DFT results

Task: estimate the r2SCAN result for In4NaPd2 (space group P4/mmm, No. 123).
Answer: volume per atom 20.5 Å3/atom